DFT results

Formula & System & Method & Remark & Mean position of the majority-spin Re d level within the valence band, referenced to E$_v$ [eV] & Bottom of the majority-spin Re d level in the valence band (above the valence band edge) [eV] & Highest energy of the majority-spin Re d-derived level in the valence band, above the VBM [eV] & Re d level filling (majority spin, valence band) [%] & Share on Re of the majority-spin Re d level in the valence band [%] \\
\hline
HfS$_2$, P-3m1 phase, with 11.1% of Hf replaced by Re (1.7 × 10^21 cm^-3) & bulk layered crystal, periodic array of neutral dopants, at the undoped r2SCAN+rVV10 lattice, no spin-orbit coupling & r2SCAN on r2SCAN+rVV10 geometries & not checked against measurements & -0.13 & -0.47 & 0.11 & 100 & 45 \\